* Ni2CuIn2 (P-3m1), (10-10) surface plane, 14.3 Å film: N12 density of states within about 0.2 eV of the Fermi level 0.540 states/eV per atom
* ScPd6Ga2 (C2/m): r2SCAN+SOC density of states within about 0.2 eV of the Fermi level 0.389 states/eV per atom
* Hf2MoRu (P4/mmm), (110) surface plane, 6.8 Å film: mBEEF density of states within about 0.2 eV of the Fermi level 1.260 states/eV per atom
* Sc4PS4 (I4/m), (110) surface plane, 5.8 Å film: HSEsol density of states within about 0.2 eV of the Fermi level 0.420 states/eV per atom
* Nb2Mo2CN3 (P2/m), (110) surface plane, 12.7 Å film: HSEsol density of states within about 0.2 eV of the Fermi level 0.291 states/eV per atom
* Mn2AuC (R-3m): WC density of states within about 0.2 eV of the Fermi level 0.616 states/eV per atom, mean Fermi velocity 2.954 10⁵ m/s, spin polarisation near the Fermi level -18.20 %, largest spin moment on one atom 2.407 μB
* Ti2ZnN MAX phase, (10-10) surface plane, 12.9 Å film: DFT (r2SCAN) density of states within about 0.2 eV of the Fermi level 0.638 states/eV per atom
* Ta5Mo (Cmmm), (010) surface, 6.9 Å film: r2SCAN+rVV10+SOC density of states within about 0.2 eV of the Fermi level 1.209 states/eV per atom
* Y3Ge2Si2 (C2/m), (001) surface plane, 6.7 Å film: DFT (LDA) density of states within about 0.2 eV of the Fermi level 0.645 states/eV per atom
* HfIr8 (I4/mmm), (110) surface plane, 11.6 Å film: DFT-PBEsol density of states within about 0.2 eV of the Fermi level 1.287 states/eV per atom
* Ti4InSbN2 (P-6m2): SCAN+rVV10 density of states within about 0.2 eV of the Fermi level 0.662 states/eV per atom
* TiNb (P4/mmm), (110) surface plane, 7.2 Å film: vdW-DF-cx density of states within about 0.2 eV of the Fermi level 1.692 states/eV per atom
* Ta4InSe4S4 (F-43m), (001) surface, 5.2 Å film: hybrid DFT (HSE06) density of states within about 0.2 eV of the Fermi level 0.748 states/eV per atom
* TiMoAl2 (Imm2), (100) surface, 12.2 Å film: DFT-PBEsol density of states within about 0.2 eV of the Fermi level 0.857 states/eV per atom
* MgTiZn2 (Fm-3m), (110) surface plane, 8.9 Å film: HSE12 (remark: doubtful) density of states within about 0.2 eV of the Fermi level 0.332 states/eV per atom
* Ni3InBi (P-6m2), (11-20) surface plane, 8.5 Å film: DFT (LDA) density of states within about 0.2 eV of the Fermi level 0.715 states/eV per atom
* ZrPd2Cu (I4/mmm), (100) surface plane, 5.9 Å film: hybrid DFT (HSE06) density of states within about 0.2 eV of the Fermi level 0.837 states/eV per atom
* Y3Au2Zn (P4/mmm), (110) surface, 12.6 Å film: DFT-PBEsol density of states within about 0.2 eV of the Fermi level 0.794 states/eV per atom
* Y3Co2, (0001)-oriented film, about 12 Å thick: MS-B86bl density of states within about 0.2 eV of the Fermi level 0.752 states/eV per atom
* β-USi2 (P6/mmm), (11-20) surface plane, 10.0 Å film: DFT (LDA) density of states within about 0.2 eV of the Fermi level 2.157 states/eV per atom, spin polarisation near the Fermi level 51.80 %, largest spin moment on one atom 1.582 μB
* LaIrGeN (P4/nmm), (100) surface, 12.1 Å film: hybrid DFT (HSE06) density of states within about 0.2 eV of the Fermi level 0.198 states/eV per atom
* Ir2In5 (C2/c), (001) surface plane, 7.6 Å film: DFT (LDA) density of states within about 0.2 eV of the Fermi level 0.454 states/eV per atom
* PtNi2Cu3 (R-3m), (0001) surface plane, 18.8 Å film: r2SCAN+rVV10 density of states within about 0.2 eV of the Fermi level 0.683 states/eV per atom, spin polarisation near the Fermi level -50.88 %, largest spin moment on one atom 0.765 μB
* Pt2NiAl4 (R-3m): hybrid DFT (HSE06) density of states within about 0.2 eV of the Fermi level 0.335 states/eV per atom
* ScNiGe (Pnma), (010) surface, 8.1 Å film: DFT (r2SCAN) density of states within about 0.2 eV of the Fermi level 0.335 states/eV per atom
* PtAg (R-3m), (10-11) surface, 4.8 Å film: DFT-PBEsol density of states within about 0.2 eV of the Fermi level 1.052 states/eV per atom
* Ca3Ag2Zn (Cmmm), (100) surface plane, 10.2 Å film: hybrid DFT (HSE06) (remark: doubtful) density of states within about 0.2 eV of the Fermi level 0.679 states/eV per atom
* Al5Si (P-62m), (10-10) surface plane, 8.4 Å film: DFT-PBEsol density of states within about 0.2 eV of the Fermi level 0.439 states/eV per atom
* Ru3Ir (Imm2): DFT (r2SCAN) density of states within about 0.2 eV of the Fermi level 0.785 states/eV per atom, mean Fermi velocity 6.020 10⁵ m/s
* MoRh2 (Pnma), (001) surface plane, 16.4 Å film: DFT (r2SCAN) density of states within about 0.2 eV of the Fermi level 0.671 states/eV per atom
* PtIn4 (P4/nbm): hybrid DFT (HSE06) (remark: doubtful) density of states within about 0.2 eV of the Fermi level 0.349 states/eV per atom
* WMoTe4 (Pmn2_1), isolated sheet, 1 layer: optB88-vdW density of states within about 0.2 eV of the Fermi level 0.161 states/eV per atom